First-principles data

crystal; system; method; remark; nearest Mo neighbour distance from the Ge solute [Å]; nearest Ti neighbour distance from the Ge solute [Å]; nearest N neighbour distance from the Ge solute [Å]; Bader charge of the Ge solute [e]; volume of the Voronoi polyhedron around the Ge solute [Å^3]
Ge-segregated Mo(110)/TiN(001) coincidence interface; minimum-energy site, areal solute density 1/0.84 nm⁻², commensurate 12:10 surface cells, θ = 26.2°, ε(TiN) = -1.9%, -4.1%; DFT-r2SCAN; an idealized interface, with no sites tried inside the TiN; 2.48; 2.55; 3.39; -0.99; 13.4